A (110) film of FeSi (about 14 Å thick, with Mn for the outermost Fe) was studied in PBEsol+SOC, where its vacuum work function equals 4.86 eV.
Within DFT-LDA, a (001)-oriented surface of CoGe$_{2}$La in Cmcm (t$_{film}$ = 12.6 Å) is found to have a vacuum work function of 3.91 eV.